Crystal & Functional & Remark & Result \\
\hline
cubic Pt(100)/trigonal Ag$_{2}$BaS$_{2}$(10$\bar{1}$1), fit 2 & r²SCAN+rVV10 with HSE06 band edges & this method failed a lab check: a barrier's change between two metals on one substrate & Schottky barrier to the conduction band 0.402 eV; Schottky barrier to the valence band 1.58 eV \\
Pm-3m TbZn(100) on F-43m InSb(110) & r²SCAN+rVV10 with HSE06 band edges & this method failed a lab check: a barrier's change between two metals on one substrate; 4f levels left out & Schottky barrier to the conduction band -0.0740 eV; Schottky barrier to the valence band 0.163 eV \\
hexagonal Ru(0001)/orthorhombic Ag$_{2}$GeO$_{3}$(010) & r²SCAN+rVV10 with HSE06 band edges & this method failed a lab check: a barrier's change between two metals on one substrate & Schottky barrier to the conduction band -0.0148 eV; Schottky barrier to the valence band 1.25 eV \\
Re(0001) on Sr-ended SrZrO3(010) (orthorhombic perovskite structure) & r²SCAN+rVV10 with HSE06 band edges & - & Schottky barrier to the conduction band 1.68 eV \\
rhombohedral Ti$_{5}$Al$_{2}$C$_{3}$(0001)/cubic ZnCr$_{2}$O$_{4}$(111) & r²SCAN+rVV10 with HSE06 band edges & this method failed a lab check: a barrier's change between two metals on one substrate & Schottky barrier to the conduction band 1.72 eV; Schottky barrier to the valence band 2.54 eV \\
cubic Ag(111)/cubic TlCl(110) & r²SCAN+rVV10 with HSE06 band edges & this method failed a lab check: a barrier's change between two metals on one substrate & Schottky barrier to the conduction band 0.198 eV; Schottky barrier to the valence band 2.07 eV \\
orthorhombic BaPd(010)/cubic NbFeSb(110) & r²SCAN+rVV10 with HSE06 band edges & this method failed a lab check: a barrier's change between two metals on one substrate & Schottky barrier to the conduction band 0.665 eV; Schottky barrier to the valence band 0.591 eV \\
cubic ScPt(110)/orthorhombic BaSiO$_{3}$(001), fit 2 & r²SCAN+rVV10 with HSE06 band edges & this method failed a lab check: a barrier's change between two metals on one substrate & Schottky barrier to the conduction band 1.00 eV; Schottky barrier to the valence band 5.46 eV \\
monolayer WSe2 on Fe(100) & r²SCAN+rVV10 with HSE06 band edges & this method failed a lab check: a barrier's change between two contacts, against spectra & Schottky barrier to the conduction band 0.513 eV; Schottky barrier to the valence band 1.24 eV \\
Rh2Si on CdS(0001) & r²SCAN with HSE06 band edges & this method failed a lab check: a barrier's change between two contacts on one III–V crystal; this method failed a lab check: a barrier's change between two nitrides or other such compounds on Si or Ge & Schottky barrier to the conduction band 0.447 eV; Schottky barrier to the valence band 1.72 eV \\
cubic Ta(110)/SiO$_{2}$(110) (I$\bar{4}$2d), fit 4 & r²SCAN+rVV10 with HSE06 band edges & this method failed a lab check: a barrier's change between two metals on one substrate & Schottky barrier to the conduction band 2.97 eV; Schottky barrier to the valence band 4.85 eV \\
In(101) on LaGaO3(120) (orthorhombic perovskite structure) & r²SCAN+rVV10 with HSE06 band edges & - & Schottky barrier to the conduction band 2.03 eV \\
MoN/ZnS(110) & r²SCAN with HSE06 band edges & this method failed a lab check: a barrier's change between two contacts on one III–V crystal; this method failed a lab check: a barrier's change between two nitrides or other such compounds on Si or Ge & Schottky barrier to the conduction band 1.36 eV; Schottky barrier to the valence band 2.00 eV \\
In(101)/β-gallia-structured Al$_{2}$O$_{3}$(100) & r²SCAN+rVV10 with HSE06 band edges & - & Schottky barrier to the conduction band 2.39 eV \\
cubic Al(100)/tetragonal ScVO$_{4}$(101) & r²SCAN+rVV10 with HSE06 band edges & this method failed a lab check: a barrier's change between two metals on one substrate & Schottky barrier to the conduction band 0.264 eV; Schottky barrier to the valence band 3.88 eV \\
Sr on CdS(0001) & r²SCAN with HSE06 band edges & this method failed a lab check: a barrier's change between two contacts on one III–V crystal; this method failed a lab check: a barrier's change between two nitrides or other such compounds on Si or Ge & Schottky barrier to the conduction band 1.75 eV; Schottky barrier to the valence band 0.412 eV \\